r2SCAN+rVV10 predicts that an isolated slab with 8 metal-atom layers built from bulk ferroelectric Pca21 HfO2 in the (110) orientation (polar axis along c, each face with 3 extra O in peroxide form per 36 Å² surface cell) (remark: not checked against measurements; the k-mesh can miss a band edge) has an EA (bulk band edge, higher-vacuum-level surface) of 3.70 eV and an E_vac − E_CBM(bulk) at the face with the lower vacuum level of 3.25 eV. one-shot HSE06 on r2SCAN+rVV10 orbitals and geometries predicts that a free-standing (112) slab of tetragonal (P42/nmc) ZrO2 with 12 cation layers (3.6 x 3.6 x 5.2 Å reference cell for hkl, uncovered surfaces) (remark: not checked against measurements; the k-mesh can miss a band edge) has an electron affinity measured from the bulk EC to the mean of the two surface vacuum levels of 2.01 eV.